Calculated properties

crystal  symmetry  experimental value  theory  spontaneous polarisation [μC/cm²]
Bi2MoO6  Pca21  -  r²SCAN, at 0 K, by one route  82.9
Ba2TbInSe5  Cmc21  -  r²SCAN+rVV10, at 0 K, by one route  27.5
KBiTi2O6  Pma2  -  MS2, at 0 K, by one route  90.3
NbSI3  Pna21  -  r²SCAN+D4, at 0 K, by one route  25.7
CaMg30TiO32  P4/mmm  -  r²SCAN+U, at 0 K, by one route  0
RbSbSiO5  Pna21  -  r²SCAN, at 0 K, by one route  11.3
KNbO3  Amm2  spontaneous polarisation 37 μC/cm²  r²SCAN, at 0 K, by one route  47.3
Pb2FeTaO6  R3  -  r²SCAN+U, at 0 K, by one route  56.7
Sr2Bi2ZnTi3O12  C2  -  r²SCAN, at 0 K, by one route  80.5
ordered W0.125Mo0.875O3  R3  -  r²SCAN+U, at 0 K, by one route  95.2
NaTaMoO6  P1  -  r²SCAN+U, at 0 K, by one route  59.4
WMoO6  R3  -  r²SCAN+U, at 0 K, by one route  84.5